{"formula": "amorphous Ti₄₂C₁₇N₄₁ with one Ti atom replaced by Li", "case": "mean over sites", "xc": "RPBE on r2SCAN geometries", "remark": "not checked against measurements; a learned potential made the glass; only 1 site gave a value; sites were chosen for an easy hop of the host's atom", "solute–vacancy binding energy for an adjacent Ti vacancy (positive = attraction) [eV]": 0.38, "activation energy of the vacancy hop relative to that of Ti itself (difference in barriers minus vacancy binding) [eV]": -1.22}
{"formula": "amorphous TiB₂ with one Ti atom replaced by Sn", "case": "mean over sites", "xc": "r2SCAN meta-GGA", "remark": "not checked against measurements; a learned potential made the glass; some hops differ from the host atom's; sites were chosen for an easy hop of the host's atom", "solute–vacancy binding energy for an adjacent Ti vacancy (positive = attraction) [eV]": 0.48}
{"formula": "amorphous TiB₂ with one Ti atom replaced by Be", "case": "mean over sites", "xc": "RPBE on r2SCAN geometries", "remark": "not checked against measurements; a learned potential made the glass; some hops differ from the host atom's; sites were chosen for an easy hop of the host's atom", "solute–vacancy binding energy for an adjacent Ti vacancy (positive = attraction) [eV]": 0.01}
{"formula": "amorphous TiB₂ with one Ti atom replaced by Zn", "case": "mean over sites", "xc": "PBEsol on r2SCAN geometries", "remark": "not checked against measurements; a learned potential made the glass; some hops differ from the host atom's; sites were chosen for an easy hop of the host's atom", "solute–vacancy binding energy for an adjacent Ti vacancy (positive = attraction) [eV]": 0.09, "activation energy of the vacancy hop relative to that of Ti itself (difference in barriers minus vacancy binding) [eV]": -1.21}